Zn2SnO4 (P4122) with Al on 12.5% of the Zn sites (3.1×10²¹ cm⁻³) (periodic array of neutral dopants, site beside 6 O, at the undoped r2SCAN lattice, no spin-orbit coupling) was studied in TASK on r2SCAN geometries (remark: not checked against measurements), where its number of free electrons per dopant atom equals 1.

heavily doped InGaZnO$_4$ (R3m) in which 1.4×10²¹ thallium atoms per cm³ replace 11.1% of the zinc atoms (crystal with Ga and Zn in separate layers, periodic array of neutral dopants, at the undoped r2SCAN lattice, no spin-orbit coupling) was studied in LAK on r2SCAN geometries (remark: not checked against measurements; one dopant per cell can't show mixed charge states), where its number of free electrons per dopant atom equals 1.

GaAlAs$_2$ (P-4m2) at a substitutional Si doping level of 1.4×10²¹/cm³ (12.5% of Ga positions) (ordered alloy, periodic array of neutral dopants, at the undoped r2SCAN lattice, no spin-orbit coupling) was studied in r2SCAN (remark: not checked against measurements), where its number of free electrons per dopant atom equals 1.

Within LAK on r2SCAN geometries, Al-doped ZnTe (F-43m, 6.25% of Zn sites substituted, 1.1×10²¹ cm⁻³) (periodic array of neutral dopants, at the undoped r2SCAN+rVV10 lattice, no spin-orbit coupling) (remark: not checked against measurements) is found to have a number of free electrons per dopant atom of 1.

S-doped BP (F-43m, 6.7×10²⁰ cm⁻³, 1.56% of P sites substituted) (periodic array of neutral dopants, at the undoped r2SCAN lattice, no spin-orbit coupling) was studied in TASK on r2SCAN geometries (remark: not checked against measurements), where its number of free electrons per dopant atom equals 1.

2H-MoSe$_2$ (P63/mmc) substitutionally doped with chlorine to 6.7×10²⁰ cm⁻³ (2.08% of the selenium sites) (bulk layered crystal, periodic array of neutral dopants, at the undoped r2SCAN+rVV10 lattice, site symmetry 3m, no spin-orbit coupling) was studied in r2SCAN on r2SCAN+rVV10 geometries (remark: not checked against measurements; another form is close in energy, and other methods may prefer it; one dopant per cell can't show mixed charge states), where its number of free electrons per dopant atom equals 1.

Within HSE06 on r2SCAN geometries, In2O3 (Ia-3) with Nb on 3.12% of the In sites (9.5×10²⁰ cm⁻³) (periodic array of neutral dopants, site beside 6 O, at the undoped r2SCAN lattice, site symmetry 2, no spin-orbit coupling) (remark: not checked against measurements; another form is close in energy, and other methods may prefer it; one dopant per cell can't show mixed charge states) is found to have a number of free electrons per dopant atom of 2.

Within LAK on r2SCAN geometries, P6_3mc ZnO with a substitutional Mo_Zn concentration of 5.9×10²⁰ cm⁻³ (1.39% of Zn sites) (periodic array of neutral dopants, at the undoped r2SCAN lattice, site symmetry 3m, no spin-orbit coupling) (remark: not checked against measurements; one dopant per cell can't show mixed charge states) is found to have a number of free electrons per dopant atom of 2.

InSb (F-43m) with Te on 3.12% of the Sb sites (4.5×10²⁰ cm⁻³) (periodic array of neutral dopants, at the undoped r2SCAN+rVV10 lattice, no spin-orbit coupling) was studied in r2SCAN (remark: not checked against measurements), where its number of free electrons per dopant atom equals 1.

GaSb (F-43m) with S on 6.25% of the Sb sites (1.1×10²¹ cm⁻³) (periodic array of neutral dopants, at the undoped r2SCAN+rVV10 lattice, no spin-orbit coupling) was studied in TASK on r2SCAN geometries (remark: not checked against measurements), where its number of free electrons per dopant atom equals 1.

yttrium-doped cubic-phase SrTiO$_3$ (Pm-3m) (Y on 3.7% of Sr sites, 6.2×10²⁰ Y atoms per cm³) (periodic array of neutral dopants, at the undoped r2SCAN lattice, no spin-orbit coupling) was studied in TASK on r2SCAN geometries (remark: not checked against measurements; forms that distort the whole host were lower), where its number of free electrons per dopant atom equals 1.